First-principles data

r2SCAN meta-GGA gives La1 Lu3 O16 Pa4(111) surface (P-4m2) a surface formation energy of 1.1 J m⁻². r2SCAN+rVV10 gives Ca1 O2 Y2(105) surface (I4/mmm) a surface formation energy of 0.8 J m⁻². r2SCAN meta-GGA gives B7 Nb4 O24 Rb4 Sb1(100) surface (P1) a surface formation energy of 0.3 J m⁻². r2SCAN meta-GGA predicts that Ba1 H12 Ir2 Nd2 Te1(10-12) surface (P-3m1) has a surface formation energy of 0.4 J m⁻².